DFT results

With RPBE//rev-vdW-DF2, we obtain for OH/γ-TiAl(110) (Al-terminated) (periodic surface cell of 1.37 square nanometres) (remark: not checked against measurements; the surface itself rearranges) a mean formation energy per adsorbate at 15.3 per nm², against H₂O(g) and H₂(g) of -0.98 eV, a mean formation energy per adsorbate at 17.5 per nm², against H₂O(g) and H₂(g) of -0.90 eV and a mean formation energy per adsorbate at 18.3 per nm², against H₂O(g) and H₂(g) of -0.82 eV.
With ωB97M-V//ωB97X-D3(BJ), we obtain for the gas-phase dissociation CF3C≡CH⁻ → CF3CC⁻ + H (parent molecule: 3,3,3-trifluoropropyne) (remark: not checked against measurements; the ion is at best metastable) a dissociation energy at 0 K of 1.57 eV.
Calculations on the reaction HfCp(NMe2)3 → Hf(C5H5)(NMe2)2* + NMe2* (HfCp(NMe2)3 = (cyclopentadienyl)tris(dimethylamido)hafnium) at a full inhibitor layer of 1,3-dimethylimidazol-2-ylidene (bound by IMe → C5H7N2* + ½ H2; 3.8 per nm²) on bare Ru(0001) slab (1.57 nm² periodic slab model) with optB88-vdW//r²SCAN+rVV10 (remark: not checked against measurements; a surface atom is drawn up, over an unknown barrier; from a constrained structure, not a true saddle) yield an E_TS − E(separated reactants) of 4.59 eV, an activation barrier from the adsorbed state of 5.45 eV and a ΔE‡ shift of the TS level by the inhibitor (inhibited − uninhibited, best site on each) of 6.30 eV.
Calculations on the reaction MoOF4 → MoOF3* + F* at a full inhibitor layer of aniline (bound by aniline → C6H6N* + ½ H2; 4.5 per nm²), less one molecule per cell, on clean TiN(100) (1.78 nm² periodic slab model) with r²SCAN+rVV10 (remark: not checked against measurements; from a constrained structure, not a true saddle) yield an E_TS − E(separated reactants) of -3.59 eV, an activation barrier from the adsorbed state of 0.18 eV and a ΔE‡ shift of the TS level by the inhibitor (inhibited − uninhibited, best site on each) of 0.46 eV.
With HSE06 on r²SCAN geometries, we obtain for an O atom (neighbours Ga at 1.81 Å (which has 4 O), Zn at 1.95 Å (5 O), In at 2.16 Å (5 O); 3.08 Å from the defect) at an O vacancy holding one H (charge +1; as H on metal; the missing O was bonded to 2 In, 1 Ga and 1 Zn; nearest metals Ga at 1.8 Å, In at 2.2 Å, In at 2.6 Å, Zn at 3.6 Å and Zn at 3.7 Å) in amorphous InGaZnO₄ with a low mass density of 5.53 g cm⁻³ (remark: such values missed their lab check; a learned potential made the glass; includes a lasting rearrangement of the glass) a C_Q(¹⁷O) of 5.35 MHz and an electric field gradient asymmetry parameter of 0.78.
With PBEsol, we obtain for Mg-substituted wurtzite ZnO (66.7% cation-site substitution) (biaxially strained (0%) (0001) film, single Mg₃₂Zn₁₆O₄₈ SQS, coherent polarization reversal through the layered hexagonal phase) a P_sp (half the switching charge along c) of 78.2 μC/cm².
Calculations on the reaction SiCl(OH)₂⁺(g) → Si(OH)₂(g) + Cl⁺(g) with ωB97M-V//ωB97X-D3(BJ) (remark: not checked against measurements) yield a dissociation energy at 0 K of 8.54 eV.
With PBEsol at r²SCAN's lattice, we obtain for substitutional As complexed with the F interstitial in Si-I (charge 0, C3v symmetry, atom: the defect's F, with 1 Si as neighbours) a highest Einstein-mode wavenumber (one atom free, all others fixed, 64-site cell) of 378 cm⁻¹.
Calculations on the reaction acac* → CH3C(CH)O* + CH3CO* on Ir(211) (acac: acetylacetonate) with optB88-vdW//rev-vdW-DF2 (remark: the same calculation in rev-vdW-DF2 missed its lab check) yield an activation energy (E_a) relative to the adsorbed reactant state of 0.64 eV.
Calculations on Mn at the Σ5 (001) twist grain boundary in fcc Rh (substituting for Rh, 1.38 solute atoms per nm²) with LDA yield a local magnetic moment on the Mn solute of 3.35 μ_B.
Calculations on the wet-etch step in which HF and H₃O⁺ in water jointly break the Ge-O bond of the GeO₂ cluster model Ge(OH)₂F-OGe(OH)₃ (microsolvated by 3 additional H2O, c(preassociated etchant) = 1 mol/L, associative path) with r²SCAN-D4/SMD//B3LYP-D4 (remark: this method missed its lab check; no saddle was found, so a constrained structure stands in for it) yield a ΔG(separated reactants → Ge-O cleavage TS3) at 25 °C of 23.7 kJ/mol.
With r²SCAN + SOC + Boltzmann transport with a constant mean free path, we obtain for Cu2 La2 Mg1 [No. 127] (r2SCAN-relaxed structure) (remark: the same calculation in r2SCAN missed its lab check) an ordinary Hall effect (OHE) coefficient in a weak a-axis magnetic field at 295 K (negative for electrons) of -1.38 ×10⁻¹⁰ m³/C, an ordinary weak-field Hall coefficient at 295 K with the field along the c axis (negative for electron-like carriers) of -2.14 ×10⁻¹⁰ m³/C and a low-field ordinary Hall constant at 295 K, averaged over field directions (positive if hole-like) of -1.63 ×10⁻¹⁰ m³/C.
With ωB97X-D3(BJ), we obtain for an intermediate of the gas-phase ligand exchange Al(CH3CH(CH3)O)(CH3)2 + AlCl3 → Al(CH3CH(CH3)O)(CH3)Cl + Al(CH3)Cl2 (singlet state, old and new bonds both present) an Al–C distance (bond broken in the reaction) of 2.16 Å, a MBO of the Al–C bond that breaks in the reaction of 0.53, an Al–Cl distance (bond broken in the reaction) of 2.24 Å, a MBO of the Al–Cl bond that breaks in the reaction of 0.73, a r_Al–Cl (bond formed during the reaction) of 2.30 Å and an Al-Cl Mayer bond order (bond formed by the reaction) of 0.60.
Calculations on a surface W atom (bonded to 10 W, and to 3 O of the adsorbate; 0.1 Å below the adsorbate-free surface's top heavy atom) beside intact adsorbed RuO4 on W(110) (clean surface) (adsorption density 0.88 nm⁻²) with RPBE ΔSCF on r²SCAN+rVV10 geometries (remark: its lab check passed, but had no case like this; partly dissociated, with a bond stretched by over 18%; at best metastable, as a reacted form is lower) yield a W 4f7/2 binding energy (referenced to the Fermi level, calibrated to one measured line) of 31.68 eV and a W 4f7/2 BE shift from the substrate signal of 0.28 eV.
Calculations on intact adsorbed SiMe2(NMe2)2 on bare cubic TaN(100), distorted (coverage 0.65 per nm²) with r²SCAN on r²SCAN+rVV10 geometries (remark: the thin slab distorts; the surface is metastable, as it has a lower form; partly dissociated, with a bond stretched by over 18%) yield an electron work function (EWF) with adsorbate of 2.71 eV.
Calculations on the second transition state in the aqueous cleavage of the Al-O bond of Al(OH)F(H2O)-OAl(OH)2(H2O) (a cluster model of Al2O3) by HF (3 further explicit waters, etchant at 1 mol/L, a path on which the metal first binds the new group; at this point: Al-O breaks) with ωB97M-V/SMD//B3LYP-D4 yield a Wiberg index of the scissile Al–O bond to the leaving group of 0.09, a charge of the central Al in Knizia's intrinsic atomic orbital scheme of 1.56 e and an intrinsic atomic orbital (IAO) charge of the departing oxygen of -0.90 e.